Calculated properties

1. LuSbO4 [I41/amd], on the lattice of LuVO4: DFT (PBEsol) elastic constant C$_{11}$ 340.9 GPa, elastic constant C$_{12}$ 113.7 GPa, elastic constant C$_{13}$ 174.3 GPa, elastic constant C$_{33}$ 444.3 GPa, elastic constant C$_{44}$ 39.73 GPa
2. TaAl$_{2}$KO$_{6}$ [R$\bar{3}$, rhombohedral]: MACE-MPA-0 (machine-learned potential) elastic constant C$_{11}$ 213.4 GPa, elastic constant C$_{12}$ 19.58 GPa, elastic constant C$_{13}$ 23.10 GPa, elastic constant C$_{33}$ 292.1 GPa, elastic constant C$_{44}$ -213.1 GPa